{"compound": "3C-SiC", "space_group": "F-43m", "system": "Al on Si's site next to C on Si's site, 3C polytype, charge 0, spin 1/2, about Cs symmetry, nucleus: Si with 4 C at 1.88 to 1.93 Å, 3.31 Å from the atom with the most spin, mean of 2 alike", "method": "HSE", "remark": "the isotropic part lacks core polarization", "principal ²⁹Si hyperfine value (smallest in size) [MHz]": 4.42, "principal ²⁹Si hyperfine value (middle in size) [MHz]": 5.04, "principal ²⁹Si hyperfine value (largest in size) [MHz]": 5.33}